compound & symmetry & method & remark & effective mass of electrons [mₑ] \\
\hline
GaAl2P2N & Imm2, no. 44 & MVS & - & 0.32 \\
LuZrSbO6 & P312, no. 149 & vdW-DF2 & - & 0.45 \\
ScZn2SbS3O3 & P1, no. 1 & AM05 & doubtful & 1.09 \\
Y2C3N6 & C2/m, no. 12 & PBEsol & - & 0.78 \\
Rb2MgSiO4 & I-42m, no. 121 & r²SCAN & - & 0.42 \\
Au2GeO3 & Cc & r²SCAN & - & 0.58 \\
RbBrCl2 & R-3m & HSE06 & - & 0.98 \\
ordered In0.2Ga0.8Sb & Imm2, no. 44 & TASK & - & 0.03 \\
Tl2ZrCl4IBr & Cm, no. 8 & rSCAN & - & 1.87 \\
Li4BaN2 & I41/amd, no. 141 & PBEsol+D3 & - & 0.29 \\
Fr2K2OI2 & I4/mmm, no. 139 & LDA & - & 0.28 \\
Ge2MgSe2Te & Immm & TASK & - & 0.15 \\
Mg3HgO4 & P-43m & LDA & - & 0.22 \\
CaZnPH & R-3m, no. 166 & PBEsol & - & 0.42 \\
YHSeS & Pm, no. 6 & rVV10 & - & 1.09 \\
Li2SiS3 & Cc, no. 9 & PBEsol & - & 0.48 \\